Co$_4$Ag [#5] was studied in PET-OMat-S (machine-learned potential), where its volume equals 12.5 Å³ per atom. Within MACE-MPA-0+D3(BJ) (machine-learned potential), Ce$_2$HfO$_6$ [#164] is found to have a volume of 12.5 Å³ per atom.